DFT (r2SCAN) run on Cs4Ca2Cl4IBr3 (space group Amm2), +1% uniaxial strain along [010], other dimensions held (remark: doubtful) finished: directionally averaged hole effective mass (harmonic mean) = 1.859 m₀
DFT (r2SCAN) run on tetragonal Ba4Ti3O10 (space group I4/mmm, #139) finished: m_e* = 0.70 m₀
DFT-PBEsol run on cubic Pd2MnGa (space group Fm-3m, #225) finished: net magnetic moment μ = 1.00 μ_B/atom
hybrid DFT (HSE06) run on SrZrN2 (space group I-42d), at 1.5 GPa finished: m_e* = 0.53 m₀
SevenNet-l3i5 (machine-learned potential) run on cubic Ca2Pt (space group Fm-3m, #225) finished: C44 = 25.10 GPa, VRH Poisson's ratio = 0.347, longitudinal wave speed c_L in a polycrystal = 3.436 km/s, transverse acoustic velocity v_T in polycrystalline form = 1.664 km/s, Debye temperature from elastic constants = 180.9 K
DFT-PBEsol run on double perovskite LiLa2NbO6 finished: formation energy from the elements = -3.12 eV/atom
PBE0+SOC run on CaAuF5 (space group P-1) finished: calculated E_g (direct) = 5.502 eV, Voigt–Reuss–Hill shear modulus = 10.19 GPa, VRH Young's modulus = 24.77 GPa, VRH Poisson's ratio = 0.216, longitudinal wave speed c_L in a polycrystal = 2.579 km/s, transverse acoustic velocity v_T in polycrystalline form = 1.552 km/s
DFT-PBEsol run on monoclinic H2CdF4 (space group C2/m, #12) finished: m_e* = 0.49 m₀
r²SCAN+D3(BJ) run on Ti2AsPSe8 (space group C2/m), -3.6% biaxial strain in the (001) plane finished: volume per atom = 21.1 A^3/atom
LDA (VWN) run on tetragonal Rb2CaMgBi2 (space group P-4m2, #115) finished: m_e* = 0.08 m₀
DFT (LDA) run on cubic Ba2IrN6 (space group Fm-3m, #225), at the lattice parameters of Ba2IrO6 finished: D(E) averaged from about 0.2 eV below to about 0.2 eV above E_F = 1.232 states/eV per atom
DFT (r2SCAN) run on tetragonal Fe2PtGa3 (space group P4/mmm, #123) (remark: doubtful: it relaxed to a cell whose proportions differ from the given one's by over 8%) finished: formation energy from the elements = -0.15 eV/atom
hybrid DFT (HSE06) run on orthorhombic In6AsSb5 (space group Pmm2, #25), at the lattice parameters of Ga6AsSb5 finished: calculated band-gap energy = 1.09 eV
rSCAN run on Mn2AlGaN (space group P4/mmm), on the lattice of Mn2RuGaN finished: D(E) averaged from about 0.2 eV below to about 0.2 eV above E_F = 0.521 states/eV per atom, spin polarization near the Fermi level = -9.53 %, highest spin moment of any atom = 2.674 Bohr magnetons
DFT (r2SCAN) run on orthorhombic Nb6Co5Cu (space group Immm, #71) finished: net magnetic moment μ = 0.78 μ_B/atom
DFT (r2SCAN) run on monoclinic MgPd2O3 (space group C2/m, #12), at the lattice parameters of MgNi2O3 finished: D(E) averaged from about 0.4 eV below to about 0.4 eV above E_F = 0.662 states/eV per atom
DFT-PBEsol run on rhombohedral rubidium fluoride (space group R3m, #160) (remark: doubtful) finished: directionally averaged hole effective mass (harmonic mean) = 3.373 m₀
hybrid DFT (HSE06) run on Mn3Pt2Fe3 (space group R-3m), at 4.5 GPa (remark: not the ground state; doubtful: the run may have ended in a false, metastable or unconverged electronic or spin state) finished: D(E) averaged from about 0.2 eV below to about 0.2 eV above E_F = 0.202 states/eV per atom, spin polarization near the Fermi level = 31.22 %, highest spin moment of any atom = 3.888 Bohr magnetons
DFT (r2SCAN) run on rhombohedral CaGa2GeO6 (space group R-3, #148) (remark: doubtful) finished: directionally averaged hole effective mass (harmonic mean) = 1.647 m₀
PBEsol+U run on hexagonal plutonium(III) fluoride (space group P6_3/mmc, #194) finished: highest spin moment of any atom = 4.414 Bohr magnetons
DFT-PBEsol run on brannerite-type zinc metavanadate, -1% uniaxial strain parallel to [001] finished: directionally averaged hole effective mass (harmonic mean) = 1.219 m₀
DFT (LDA) run on rhombohedral AlB4NP4 (space group R3m, #160), pressurized to 5 GPa finished: volume per atom = 11.0 A^3/atom
BEEF-vdW run on tetragonal Ag12Sn2BiAs (space group I4/mmm, #139) (remark: doubtful: it includes the strain energy of another functional's geometry) finished: formation energy from the elements = 0.06 eV/atom
vdW-DF3-opt1 run on Sc3Zn4Si4 (space group Immm) finished: calculated band-gap energy = 0.00 eV